First-principles data

With r²SCAN, we obtain for the (101) surface of Sc5Ni3 (Pnma) (remark: on (101), C next to Sc, H to Ni and Sc) an energy of CH4's fragments side by side in r2SCAN of -1.41 eV. With r²SCAN, we obtain for the (0001) surface of rhombohedral Al6C3N2 (No. 166) (remark: on (0001), C next to Al, H to C) an energy of CH4's fragments side by side in r2SCAN of 0.68 eV. Calculations on the (112) surface of tetragonal ThPtSi (No. 109) with r²SCAN (remark: on the Pt side of (112), nearest to Pt and Th) yield an energy of CH4's fragments side by side in r2SCAN of 0.28 eV. With r²SCAN, we obtain for the (111) surface of orthorhombic LaIr2B2 (No. 70) (remark: on (111), nearest to Ir and La) an energy of CH4's fragments side by side in r2SCAN of 0.03 eV.